CsK₂Sc(PO₄)₂ (P3̄m1, #164) | r2SCAN+rVV10 | calculated density 3.65 g/cm^3 | energy relative to competing phases -16 meV atom⁻¹ | cohesive energy 5.45 eV per atom
intermetallic RuIr₂ (P3̄m1, #164) | r²SCAN | calculated density 19.23 g/cm^3 | energy relative to competing phases 23 meV atom⁻¹ | cohesive energy 6.87 eV per atom | total density of states (TDOS) at EF 0.89 per eV per atom